First-principles data

[HSE] ZnInGaO4 (space group R3m), interstitial As (remark: the guest may have taken a host atom's site; this charge state isn't settled): distance from the As atom to its nearest neighbour, O (charge +5) = 1.69 Å
[BEEF-vdW on rev-vdW-DF2 geometries] (0001)-oriented alpha-quartz SiO2 substrate with 9.7 geminal surface hydroxyls per nm², ordered monolayer of the silanetriol C4H12O3Si (O-H* + R-Si(OH)3 → O-Si(OH)2R* + H2O, R = butyl), 3.25 molecules per nm², 2 per cell (remark: not checked against measurements; the silanes aren't cross-linked; includes a rearrangement of the surface): reaction energy per molecule (from the uncoated surface and the gas, negative if favourable) = -0.44 eV